Computed values

We ran r2SCAN on Ga₃InPAs₃ on −0.4%-strained GaAs (cation first) (remark: positive if it keeps its carrier in the second material) and found that its conduction band offset (CBO) is -0.0896 eV.